Computed values

A (102)-oriented surface of nickel ferrite (NiFe2O4) in Ima2 was studied in r2SCAN+U, where its surface energy per unit area equals 1.35 J m⁻².